Task: estimate the rVV10 result for Rh2I5Br in Cm.
Answer: enthalpy of formation -0.67 eV atom⁻¹